Computed values

ScTaO₄ (scandium tantalate) [Cmc2₁] by DFT-r2SCAN (remark: doubtful) → harmonic mean of the directional hole effective masses 1.473 m_e
Al₄TeSe₂S [P3m1] by PBE+D3(BJ) → harmonic mean of the directional hole effective masses 0.312 m_e
NaIO₂Cl₂ [Cmcm] by DFT-PBEsol (remark: doubtful) → harmonic mean of the directional hole effective masses 2.628 m_e
Sn2Ge2Se3Te [Pm], +1.6% uniaxial strain along [010] by rev-vdW-DF2 → harmonic mean of the directional hole effective masses 0.237 m_e, strain-induced change in total energy 0.884 meV per atom, applied uniaxial stress (σ > 0 for tension) 0.730 GPa
Si2GeN4 [P21/m], +1% uniaxial strain along [010] by DFT-PBEsol → harmonic mean of the directional hole effective masses 1.085 m_e, strain-induced change in total energy 1.514 meV per atom, applied uniaxial stress (σ > 0 for tension) 4.339 GPa
β-zinc diphosphate [C2/m] by DFT-PBEsol → harmonic mean of the directional hole effective masses 1.504 m_e
Hf₃N₂O₃ [Cmcm], ε_[001] = +2.25%, uniaxial by rev-vdW-DF2 (remark: doubtful) → harmonic mean of the directional hole effective masses 0.975 m_e
BaAl2TiO6 [R32] by vdW-DF → harmonic mean of the directional hole effective masses 1.032 m_e
Al₃As₂Sb [P3m1] by DFT (LDA) → harmonic mean of the directional hole effective masses 0.214 m_e
Sr2TiSnO6 [I4/m], +1.5% uniaxial strain along [001], other dimensions held by DFT-PBEsol (remark: doubtful) → harmonic mean of the directional hole effective masses 1.780 m_e
Ga3AlN4 [R-3m] by rVV10 (remark: doubtful) → harmonic mean of the directional hole effective masses 0.737 m_e
Cd2SnSiN4 [Pc], on the lattice of Zn2SnSiN4 by DFT-PBE → harmonic mean of the directional hole effective masses 0.670 m_e
SnGe₂O₆ [C2] by DFT (LDA) (remark: doubtful: it relaxed to a cell whose proportions differ from the given one's by over 8%) → harmonic mean of the directional hole effective masses 2.463 m_e
K₂NaCl₃ [I4/mmm] by PBE+D3(BJ) → harmonic mean of the directional hole effective masses 1.872 m_e
2H-silver aluminum oxide by DFT-PBE (remark: doubtful) → harmonic mean of the directional hole effective masses 2.340 m_e
Ge₃HfO₈ [P2/m] by DFT-r2SCAN → harmonic mean of the directional hole effective masses 1.524 m_e